Calculated properties

Compound; Space group; Functional; Result
Na₃Co(AsO₄)(CO₃); #4; r2SCAN+U; "highest spin moment in any atom-centred sphere 2.60 μ_B; energy of the lowest competing magnetic order relative to the lowest altermagnetic order -2.5 meV per magnetic atom"
FeNiAl₂; #225; r2SCAN; highest spin moment in any atom-centred sphere 1.50 μ_B